Formula & Space group & Case & Theory & Formation energy [eV] \\
\hline
Sc2Pt4AlGe & Amm2 & neutral Al-on-Pt antisite (next to 2 Al, 1 Ge, 4 Pt and 4 Sc), 24-atom cell, from the pure elements & PBEsol & 0.98 \\